DFT results

DFT (r2SCAN) run on rhodium aluminide in Pm-3m, #221, gold impurity atoms dissolved, chemical potentials bounded by the elemental phases or spontaneous vacancy formation, competing compounds not considered (remark: this method missed its lab check; this route is in doubt) finished: Q (V_Rh mechanism, equilibrium, Rh-rich, from the most stable site) = 6.92 eV, Q (V_Rh mechanism, equilibrium, Al-rich, from the most stable site) = 3.24 eV